{"compound": "Ni6LaCaCsP6", "space_group": "P4/nmm", "method": "DFT-r2SCAN", "root-mean-square Fermi velocity [10⁵ m/s]": 4.22, "plasma frequency along a [eV]": 4.50, "plasma frequency along b [eV]": 4.50, "plasma frequency along c [eV]": 0.48, "ratio of the middle to the lowest plasma frequency": 9.4}
{"compound": "Cu3Au-type Pt3Ti", "method": "DFT-r2SCAN", "root-mean-square Fermi velocity [10⁵ m/s]": 3.87, "plasma frequency along a [eV]": 2.52, "plasma frequency along b [eV]": 2.52, "plasma frequency along c [eV]": 2.52}
{"compound": "NbW3", "space_group": "Fm-3m", "method": "DFT-r2SCAN", "root-mean-square Fermi velocity [10⁵ m/s]": 8.28, "plasma frequency along a [eV]": 6.99, "plasma frequency along b [eV]": 6.99, "plasma frequency along c [eV]": 6.99}
{"compound": "GaGe2", "space_group": "I41/amd", "method": "DFT-r2SCAN", "root-mean-square Fermi velocity [10⁵ m/s]": 7.84, "plasma frequency along a [eV]": 5.09, "plasma frequency along b [eV]": 5.09, "plasma frequency along c [eV]": 3.57}
{"compound": "intermetallic HfZn2In", "space_group": "P4/mmm", "method": "DFT-r2SCAN", "root-mean-square Fermi velocity [10⁵ m/s]": 7.73, "plasma frequency along a [eV]": 5.01, "plasma frequency along b [eV]": 5.01, "plasma frequency along c [eV]": 5.47}
{"compound": "Ir3Si4", "space_group": "Pnma", "method": "DFT-r2SCAN", "root-mean-square Fermi velocity [10⁵ m/s]": 7.62, "plasma frequency along a [eV]": 2.24, "plasma frequency along b [eV]": 4.70, "plasma frequency along c [eV]": 2.68}
{"compound": "Sn4Sb3 (tin antimonide)", "space_group": "R-3m", "method": "DFT-r2SCAN", "root-mean-square Fermi velocity [10⁵ m/s]": 10.69, "plasma frequency along a [eV]": 6.16, "plasma frequency along b [eV]": 6.16, "plasma frequency along c [eV]": 4.21}
{"compound": "V5ReN3 (vanadium rhenium nitride)", "space_group": "Cm", "method": "DFT-r2SCAN", "root-mean-square Fermi velocity [10⁵ m/s]": 2.49, "plasma frequency along a [eV]": 3.39, "plasma frequency along b [eV]": 3.29, "plasma frequency along c [eV]": 3.91}
{"compound": "intermetallic Cu5Zn3Al3", "space_group": "P3m1", "method": "DFT-r2SCAN", "root-mean-square Fermi velocity [10⁵ m/s]": 10.71, "plasma frequency along a [eV]": 7.64, "plasma frequency along b [eV]": 7.64, "plasma frequency along c [eV]": 5.07}
{"compound": "Al4Si (aluminum silicide)", "space_group": "I4/m", "method": "DFT-r2SCAN", "root-mean-square Fermi velocity [10⁵ m/s]": 13.99, "plasma frequency along a [eV]": 11.39, "plasma frequency along b [eV]": 11.39, "plasma frequency along c [eV]": 11.30}
{"compound": "iridium ditelluride (IrTe2)", "space_group": "Pnma", "method": "DFT-r2SCAN", "root-mean-square Fermi velocity [10⁵ m/s]": 3.85, "plasma frequency along a [eV]": 2.84, "plasma frequency along b [eV]": 1.85, "plasma frequency along c [eV]": 0.83}
{"compound": "W3MoC3", "space_group": "P63mc", "method": "DFT-r2SCAN", "root-mean-square Fermi velocity [10⁵ m/s]": 4.22, "plasma frequency along a [eV]": 3.83, "plasma frequency along b [eV]": 3.83, "plasma frequency along c [eV]": 1.36}
{"compound": "Sn2SbSe", "space_group": "R-3m", "method": "DFT-r2SCAN", "root-mean-square Fermi velocity [10⁵ m/s]": 7.59, "plasma frequency along a [eV]": 6.23, "plasma frequency along b [eV]": 6.23, "plasma frequency along c [eV]": 5.98}
{"compound": "TaW3", "space_group": "Fm-3m", "method": "DFT-r2SCAN", "root-mean-square Fermi velocity [10⁵ m/s]": 8.44}
{"compound": "CuAu2Zn3", "space_group": "P4/mmm", "method": "DFT-r2SCAN", "root-mean-square Fermi velocity [10⁵ m/s]": 13.18}
{"compound": "Cu3GaSe4 (copper gallium selenide)", "space_group": "Pmn2_1", "method": "DFT-r2SCAN", "root-mean-square Fermi velocity [10⁵ m/s]": 3.19, "plasma frequency along a [eV]": 2.87, "plasma frequency along b [eV]": 2.54, "plasma frequency along c [eV]": 3.15}
{"compound": "B2 WTa", "method": "DFT-r2SCAN", "root-mean-square Fermi velocity [10⁵ m/s]": 7.21, "plasma frequency along a [eV]": 8.06, "plasma frequency along b [eV]": 8.06, "plasma frequency along c [eV]": 8.06}
{"compound": "Ti2NS2", "space_group": "P-3m1", "method": "DFT-r2SCAN", "root-mean-square Fermi velocity [10⁵ m/s]": 5.50, "plasma frequency along a [eV]": 4.77, "plasma frequency along b [eV]": 4.77, "plasma frequency along c [eV]": 1.13, "mean plasma frequency within the layers in r2SCAN [eV]": 4.77}
{"compound": "Sc2NS", "space_group": "P63/mmc", "method": "DFT-r2SCAN", "root-mean-square Fermi velocity [10⁵ m/s]": 4.40, "plasma frequency along a [eV]": 4.56, "plasma frequency along b [eV]": 4.56, "plasma frequency along c [eV]": 1.55}
{"compound": "Sr2ZrNbO6 (strontium zirconium niobium oxide)", "space_group": "P2_1/c", "method": "DFT-r2SCAN", "root-mean-square Fermi velocity [10⁵ m/s]": 3.47, "plasma frequency along a [eV]": 2.16, "plasma frequency along b [eV]": 2.69, "plasma frequency along c [eV]": 2.38}
{"compound": "intermetallic Ag2Au3Ga", "space_group": "C2/c", "method": "DFT-r2SCAN", "root-mean-square Fermi velocity [10⁵ m/s]": 10.54, "plasma frequency along a [eV]": 6.92, "plasma frequency along b [eV]": 6.59, "plasma frequency along c [eV]": 6.56}
{"compound": "LaY2C6 (lanthanum yttrium carbide)", "space_group": "C2/m", "method": "DFT-r2SCAN", "root-mean-square Fermi velocity [10⁵ m/s]": 8.53, "plasma frequency along a [eV]": 6.55, "plasma frequency along b [eV]": 5.52, "plasma frequency along c [eV]": 6.09}
{"compound": "Ta2CN", "space_group": "P4/mmm", "method": "DFT-r2SCAN", "root-mean-square Fermi velocity [10⁵ m/s]": 10.08, "plasma frequency along a [eV]": 9.47, "plasma frequency along b [eV]": 9.47, "plasma frequency along c [eV]": 9.22}
{"compound": "Ta2VB2 (tantalum vanadium boride)", "space_group": "P4/mbm", "method": "DFT-r2SCAN", "root-mean-square Fermi velocity [10⁵ m/s]": 5.24, "plasma frequency along a [eV]": 4.03, "plasma frequency along b [eV]": 4.03, "plasma frequency along c [eV]": 4.69}